CuNiO2 (space group I4122, tetragonal), +3% biaxial strain in the (100) plane, other dimensions held by r2SCAN (remark: doubtful) -> strain energy Es 25.21 meV atom⁻¹
Li2PbSnS2Se2 (space group P2), +1.5% biaxial strain in the (001) plane, other dimensions held by PBEsol -> strain energy Es 2.082 meV atom⁻¹, ⟨σ∥⟩ (tension positive) 1.071 GPa
In4SnSe8 (space group R3m, rhombohedral), +3% uniaxial strain along [1-100] by PET-OMAD-S (machine-learned potential) -> strain energy Es 2.305 meV atom⁻¹, stress along the uniaxial loading direction (positive for tension) 0.960 GPa
CaCu3O4 (space group Cmmm, orthorhombic), -1.5% uniaxial strain along [010] by MACE-MPA-0 (machine-learned potential) -> strain energy Es 2.395 meV atom⁻¹, stress along the uniaxial loading direction (positive for tension) -4.152 GPa
TiWAlC (space group P-6m2), -0.5% uniaxial strain along [1-100] by PET-MAD-S 1.6 (machine-learned potential) -> strain energy Es 0.313 meV atom⁻¹, stress along the uniaxial loading direction (positive for tension) -1.450 GPa
In5Ga3As5Sb3 (space group R3m), +2.4% biaxial strain in the (0001) plane, other dimensions held by CHGNet 0.3.0+D3(BJ) (machine-learned potential) (remark: doubtful: it relaxed to a cell whose proportions differ from the given one's by over 8%) -> strain energy Es 7.803 meV atom⁻¹, ⟨σ∥⟩ (tension positive) 1.774 GPa
CuAuSn (space group I4/mmm, tetragonal), +2% biaxial strain in the (001) plane by PBEsol (remark: doubtful) -> strain energy Es 4.119 meV atom⁻¹
AuSbO2 (space group R-3m, rhombohedral), -1% biaxial strain in the (0001) plane by AM05 -> strain energy Es 0.967 meV atom⁻¹, ⟨σ∥⟩ (tension positive) -0.894 GPa